The reaction Cl* + H* → HCl(g) (recombinative desorption) with one atom from each of two neighbouring top atoms that aren't dimerised (SiH-Cl and GeH-H) on 2×1-reconstructed Si(001), otherwise H-terminated (2.36 nm² cell) was studied in RPBE//r²SCAN+rVV10 (remark: r2SCAN+rVV10 missed its lab check on barriers; a lower path may exist), where its E<sub>a</sub> equals 1.86 eV and its reverse reaction barrier relative to the adsorbed product state equals 1.52 eV. Within r²SCAN-D4//ωB97X-D3(BJ), the gas-phase dissociative electron attachment e⁻ + GeH2(SiH3) → GeH2 + SiH3⁻ (remark: not checked against measurements) is found to have a thermochemical threshold at 0 K of 0.91 eV. Within PBE0-D3(BJ)/SMD//B3LYP-D4, the aqueous cleavage of the Ga-O bond of Ga(OH)2(H2O)-OGa(OH)2(H2O) (a cluster model of Ga2O3) by HO2⁻ (keeping its O-O bond) (3 further explicit waters, etchant at 1 mol/L, a path on which the metal first binds the new group) (remark: this method missed its lab check; the change with temperature is unreliable; the metal has fewer neighbors than in many solids, so may react far more easily than its film; the metal may hold too few waters; ωB97M-V's barriers on metals are below measured ones; forms with a further bridge, which can be much lower, were left out) is found to have a log10(k<sub>Eyring</sub>/s⁻¹) per bond at 80 °C with 1 mol/L etchant of 5.8. Within PBEsol on HSE06 geometries, Li on In's site in bixbyite In2O3 (space group Ia-3) (charge -1, spin 1/2, on the In site with 6 O at a mean 2.19 Å, about C1 symmetry, nucleus: O with 1 Li at 2.09 Å and 3 In at 2.15 to 2.18 Å, 2.92 Å from the atom with the most spin) (remark: this charge is never the stable one) is found to have a ¹⁷O isotropic hyperfine coupling constant of -3.04 MHz, an electron–nuclear dipolar coupling constant T for ¹⁷O (A∥ = A<sub>iso</sub> + 2T) of -10.9 MHz, a ¹⁷O quadrupole coupling constant of 2.71 MHz and a net unpaired spin inside the atomic Voronoi polyhedron of 0.069 electrons. Within HSE06 at r²SCAN's lattice, N<sub>O</sub> in α-Al<sub>2</sub>O<sub>3</sub> (charge +2, C1 symmetry, atom: the defect's N, with 1 O and 3 Al as neighbours) is found to have a highest local vibrational mode (LVM) frequency with only this atom allowed to move of 732 cm-1. The etch step *RuO2F + *F → RuO2F2(g) (the Ru is an adatom, and takes F from the terrace) on Ru(0001) bearing 1.0 terrace F per nm² (1.01 nm² cell) was studied in r²SCAN+rVV10, where its zero-point-energy contribution to the activation barrier equals 0.00 eV and its ΔE<sub>ZPE</sub> for the reaction to the separated products equals 0.00 eV. titanium-doped Hf<sub>0.5</sub>Zr<sub>0.5</sub>O<sub>2</sub> in the polar Pca2_1 phase, Ti on 3.12% of cation sites (stress-free, one quasi-random Zr16Hf15TiO64 cell, uniform polarization reversal with the polar and spacer layers swapping roles) was studied in DFT-LDA (remark: the same calculation in r2SCAN+rVV10 missed its lab check; another path to the same state is lower; real films switch at far lower fields), where its intrinsic E<sub>c</sub> from the steepest slope of the path (forward) equals 20.6 MV/cm and its intrinsic coercive field from the maximum slope of the switching path, backward equals 20.4 MV/cm. ZrO<sub>2</sub>:Ge (6.25 cat%) in the monoclinic P21/c phase (clamped to the polar phase's (111) plane at 0% biaxial strain, in its own lowest orientation, one quasi-random Zr30Ge2O64 cell) was studied in GGA-PBEsol (remark: not checked against measurements; the monoclinic phase is strongly distorted), where its energy relative to the polar o-phase (Pca2_1) film equals 12.7 meV per formula unit. SiHF<sub>3</sub>* → SiHF<sub>2</sub>* + F* on the Si-terminated NiSi<sub>2</sub>(111) surface was studied in rev-vdW-DF2 (remark: not checked against measurements), where its ΔE of reaction with adsorbates at infinite separation equals -0.45 eV. Within harmonic transition-state theory on r²SCAN+rVV10//rev-vdW-DF2, *CH<sub>2</sub>C(O)CHC(CH)O + *O → *CH<sub>2</sub>C(O)CHC(C)O + *OH on Rh(211) (remark: the same calculation in rev-vdW-DF2 missed its lab check on barriers; the slab's lower magnetic state isn't used) is found to have a log10 of the forward reaction rate per site in s⁻¹ at unit coverages and 200 °C of -1.5, a log10 of the forward reaction rate per site in s⁻¹ at unit coverages and 300 °C of 1.1, a log10 of the forward reaction rate per site in s⁻¹ at unit coverages and 400 °C of 2.9 and a log10 k<sub>b</sub> (s⁻¹ per site, unit coverages) at 300 °C of -3.1. a two-atom system of uncharged N and Zr in free space (lowest electronic state found) was studied in scalar-relativistic r²SCAN, where its HOMO eigenvalue at an interatomic distance of 1 Å equals -2.92 eV, its HOMO eigenvalue at an interatomic distance of 1.1 Å equals -3.10 eV, its HOMO eigenvalue at an interatomic distance of 1.2 Å equals -3.33 eV, its HOMO eigenvalue at an interatomic distance of 1.3 Å equals -3.58 eV, its HOMO eigenvalue at an interatomic distance of 1.4 Å equals -3.84 eV and its HOMO eigenvalue at an interatomic distance of 1.5 Å equals -4.09 eV. An O atom (bonded to 2 In and 1 Zn; 3.96 Å from the defect) at interstitial H (charge -1; as H on metal; nearest metals Ga at 1.5 Å, Ga at 2.5 Å, Zn at 2.8 Å, Ga at 3.3 Å and Ga at 3.4 Å) in InGaZnO<sub>4</sub> in a low-density amorphous state at 5.53 g/cm³ was studied in LAK on r²SCAN geometries (remark: such values missed their lab check; a learned potential made the glass; usually not the lowest form at this charge; includes a lasting rearrangement of the glass), where its ¹⁷O quadrupolar coupling constant C_Q equals 4.53 MHz.